DFT results

1. bare TiN(100), C atom (bonded to 3 H and Ga; one of 2 alike) of intact adsorbed GaMe3, coverage 0.86 per nm²: r²SCAN on r²SCAN+rVV10 geometries atoms-in-molecules (AIM) charge on C in the ground state -0.41 e, spread of the C 1s initial-state shifts across like atoms (highest minus lowest) 0.09 eV
2. silicon substituting for aluminum at the (211) twin boundary in θ-CuAl<sub>2</sub>, solute on the roomiest Al site, 0.74 nm² of boundary per solute atom: r²SCAN (remark: not checked against measurements) impurity segregation energy with respect to a substitutional lattice site in bulk CuAl<sub>2</sub> (negative if bound) 0.12 eV
3. In in place of Ga at the 180° domain wall on (21-30) in wurtzite GaN, an IDB* with a kink every 2½ cells, whose step moves those kinks, charge 0, one defect per 87 Å² of wall: HSE06 on r²SCAN+rVV10 geometries (remark: not checked against measurements) energy barrier for the domain wall to step through the defect in the easier direction 1.088 eV, activation energy for the domain wall to step through the defect (harder direction) 1.094 eV, overall activation energy for the domain wall to cross the defect, easier direction 1.286 eV, overall energy barrier for the domain wall to pass the defect, harder direction 1.295 eV, domain-wall propagation barrier in the absence of the defect, at equal wall area 1.137 eV
4. Co-decorated (10-11)[1-210] symmetric tilt grain boundary in hcp Ru, taking the place of ruthenium atoms, 7.6 solute atoms per square nanometre: r²SCAN (remark: the functionals differ on the solute's moment) Co dopant magnetic moment 1.53 μB
5. bare Mo(110), Mo(CO)6 adsorbed on a full inhibitor layer of trimethoxy(phenyl)silane (bound by SiPh(OMe)3 → SiC9H13O3* + ½ H2; 1.3 per nm²), 1.54 nm² cell: transition-state theory on r²SCAN+rVV10 (remark: not checked against measurements; with estimated vibrations) Arrhenius activation energy for molecular desorption (250 °C) 0.84 eV, log10 of the pre-exponential factor for molecular desorption in s⁻¹ at 250 °C 20.5, log10 of the molecular desorption rate constant in s⁻¹ at 150 °C 10.6, log10 of the molecular desorption rate constant in s⁻¹ at 250 °C 12.5
6. dissociation of adsorbed Al(CH<sub>3</sub>)<sub>2</sub>Cl<sub>2</sub> into Al(CH<sub>3</sub>)<sub>2</sub>Cl* and Cl* on Al-terminated Al<sub>3</sub>Ta(110): harmonic transition-state theory on RPBE//rev-vdW-DF2 (remark: an earlier saddle may be higher) log10(k<sub>1</sub>/s⁻¹), forward step, T = 200 °C 5.3, log10(k<sub>1</sub>/s⁻¹), forward step, T = 300 °C 6.6, log10(k<sub>1</sub>/s⁻¹), forward step, T = 400 °C 7.6, log10 of the site-normalized backward rate constant in s⁻¹ at unit coverages, 300 °C 7.2
7. SiHCl on the Si-terminated IrSi(011) surface (axes b < a < c): rev-vdW-DF2 (remark: this method missed its lab check) E<sub>f</sub> [SiH<sub>4</sub>(g)/HCl(g)/H<sub>2</sub>(g) reference] -2.31 eV
8. gaseous Ru(OH), name: hydroxoruthenium: binary-encounter-Bethe (BEB) theory on Hartree-Fock orbitals with an ωB97M-V threshold (remark: not checked against measurements; Hartree-Fock's electronic state may differ from DFT's) electron collisional ionisation rate coefficient in a Maxwellian plasma with kT_e = 2 eV 5.4e-16 m³/s, electron collisional ionisation rate coefficient in a Maxwellian plasma with kT_e = 3 eV 3.2e-15 m³/s, electron collisional ionisation rate coefficient in a Maxwellian plasma with kT_e = 5 eV 1.6e-14 m³/s, electron collisional ionisation rate coefficient in a Maxwellian plasma with kT_e = 10 eV 6.8e-14 m³/s
9. non-polar orthorhombic HfO<sub>2</sub> (space group Pbcn) doped with 37.5 cat.% Sn, no applied stress, one SQS realization with cell contents Hf<sub>20</sub>Sn<sub>12</sub>O<sub>64</sub>: r²SCAN+rVV10 effective coordination number of Sn 5.9, mean bond distance of Sn to its bonded neighbours 2.067 angstrom, effective coordination number of Hf 5.8, mean bond distance of Hf to its bonded neighbours 2.079 angstrom, effective coordination number of O 2.9, mean bond distance of O to its bonded neighbours 2.075 angstrom
10. cubic GaAs [F-43m], Te substituting for As at the Ga core of a 30° Shockley partial, Burgers vector 1/6⟨112⟩, line along ⟨110⟩, glide plane (111), core structure: glide set, with its core atoms paired along the line, one defect per 16.0 Å of line: HSE06 on r²SCAN geometries (remark: not checked against measurements) ground-state charge of the core-segregated defect with E<sub>F</sub> at the middle of the band gap 1 e, stable q (bulk site, E<sub>F</sub> − E<sub>V</sub> = E<sub>g</sub>/2) 1 e
11. adsorbed rhodium cluster of 2 atoms on single-layer MoSe<sub>2</sub>, lowest-energy geometry found, no chemical reaction with the support: r²SCAN+rVV10 (remark: this method missed its lab check; rests on an intact structure that is metastable against reacting with the surface) energy gain per atom on clustering of isolated adatoms (positive if clustering is favorable) 0.26 eV, dissociation energy for loss of one atom as an isolated adatom 0.53 eV, energy per atom above the bulk-metal reference 2.84 eV, cohesive energy per atom of the adsorbed cluster, including its bonding to the surface, vs. free atoms (positive = bound) 2.95 eV
12. H2S adsorbed on dried amorphous SiO2, with strained, exposed Si and 1.4 free OH per nm², coverage 0.69 per nm², intact: ωB97M-V//r²SCAN+rVV10 (remark: the same calculation in r2SCAN+rVV10 missed its lab check; one small patch, and a learned potential made the glass; the surface is metastable, as it has a lower form) adsorption energy, negative when adsorption is favourable -0.43 eV